Computed values

We ran r²SCAN+rVV10 with HSE06 band edges on P213 RuSi(100) on R3m Ga3PO7(11-20) and found that its valence band step from Ga$_3$PO$_7$ to RuSi is 3.18 eV and its conduction band step from Ga$_3$PO$_7$ to RuSi is -1.59 eV.

When tetragonal Ba$_2$ZrO$_4$(001) grown on orthorhombic Sr$_3$As$_4$(110) is calculated with r²SCAN+rVV10 with HSE06 band edges, the valence band step from Sr$_3$As$_4$ to Ba$_2$ZrO$_4$ is -2.14 eV and the conduction band step from Sr$_3$As$_4$ to Ba$_2$ZrO$_4$ is 1.34 eV.

We ran r²SCAN+rVV10 with HSE06 band edges on trigonal Tm$_2$O$_2$S(0001) grown on rhombohedral CaSnO$_3$(0001) (remark: 4f levels left out) and found that its valence band step from CaSnO$_3$ to Tm$_2$O$_2$S is 2.28 eV and its conduction band step from CaSnO$_3$ to Tm$_2$O$_2$S is 1.61 eV.

When cubic CdF$_2$(111) grown on cubic CaF$_2$(111) is calculated with r²SCAN+rVV10 (remark: this method missed its lab check), the valence band step from CaF$_2$ to CdF$_2$ is 0.24 eV.